First-principles data

the reaction Al(C2H5)2(Cp)* → Al(C2H5)2* + (Cp)* on Al-terminated NiAl(100) was studied in rev-vdW-DF2 (remark: this method missed its lab check; no saddle was found on the path), where its apparent barrier along the proposed path, referenced to the gas-phase reactant equals -2.67 eV.